[r²SCAN] monoclinic HfO2 (P21/c, #14), Si(Hf), net spin moment: 1 μB for charge +1, 0 μB for charge 0 (remark: the host also self-traps holes; such energies were too low in their lab check): vertical valence-band-to-defect transition energy, initial charge +1 = 1.39 eV